DFT results

Within DFT-PBE, the (001) surface of wulfenite (PbMoO4) (I41/a) (6.0 Å film) (remark: doubtful: it includes the strain energy of another functional's geometry) is found to have an E_surf of 0.19 J/m².
the (10-10) Hg2Na surface (P6/mmm) (13.5 Å film) was studied in DFT (r2SCAN) (remark: doubtful: it includes the strain energy of another functional's geometry), where its E_surf equals 0.54 J/m².
the (0001) AgTi3S3 surface (P6_3/mmc) (6.7 Å film) was studied in DFT-PBEsol (remark: doubtful: it includes the strain energy of another functional's geometry), where its E_surf equals 1.00 J/m².
the (11-20) SnNaN surface (P6_3mc) (8.3 Å film) was studied in DFT-PBEsol, where its E_surf equals 0.91 J/m².